Formula	Space group	Functional	Result
Ti6NiSb2	P-62m	DFT-r2SCAN	slope of ln(magnetic moment) vs. ln(volume) 7.85; bulk modulus −V(∂P/∂V) 119 GPa
Li2SmSbSe4	P2/m	r2SCAN shifted to the HSE06 gap	refractive index in the long-wavelength limit 3.03; ion-clamped dielectric constant 9.19; optical constant n at 589 nm 3.62; Δn (long-wavelength limit) 0.192; birefringence at 589 nm 0.399; photon energy at which the direct absorption coefficient reaches 1 μm⁻¹ 2.18 eV
Y6Te5Se	C2/m	r2SCAN+rVV10	bulk resistivity times mean free path along the axis where the product is largest 69.6 ×10⁻¹⁶ Ω m²
UHIBr	R3m	r2SCAN+rVV10	magnetic moment 0.00 μ_B/atom